{"formula": "Mo6IrRh", "sg": "Pm-3", "xc": "PBEsol", "enthalpy of formation [eV per atom]": -0.06}
{"formula": "ScSb3Se6", "sg": "R-3m", "xc": "r2SCAN-L", "remark": "doubtful: it includes the strain energy of another functional's geometry", "enthalpy of formation [eV per atom]": -0.63}
{"formula": "LiSb3O4Cl2", "sg": "Amm2", "xc": "r2SCAN+D4", "enthalpy of formation [eV per atom]": -1.53}
{"formula": "NaScTe2", "sg": "R-3m", "xc": "LDA", "enthalpy of formation [eV per atom]": -1.20}
{"formula": "Cs2Lu2Bi2S", "sg": "I4/mmm", "xc": "r2SCAN", "enthalpy of formation [eV per atom]": -1.19}
{"formula": "SrMg5Se6", "sg": "C2/m", "xc": "r2SCAN", "enthalpy of formation [eV per atom]": -1.57}
{"formula": "V6AgSe8", "sg": "R-3", "xc": "SevenNet-l3i5 (machine-learned potential)", "enthalpy of formation [eV per atom]": -0.64}
{"formula": "Cs2SrS2O8", "sg": "R-3m", "xc": "MS0", "enthalpy of formation [eV per atom]": -2.19}
{"formula": "Ti3Ir2PdGaAl2", "sg": "Amm2", "xc": "LAK", "enthalpy of formation [eV per atom]": -0.87}
{"formula": "Ti4RuCo4Ni", "sg": "P4/mmm", "xc": "LDA", "remark": "doubtful: it includes the strain energy of another functional's geometry", "enthalpy of formation [eV per atom]": -0.40}
{"formula": "RuCo2NiAl2", "sg": "P3m1", "xc": "PBEsol", "enthalpy of formation [eV per atom]": -0.33}
{"formula": "Hg3STe2", "sg": "C2", "case": "C2 order with 48% unlike pairs", "xc": "r2SCAN", "enthalpy of formation [eV per atom]": -0.16}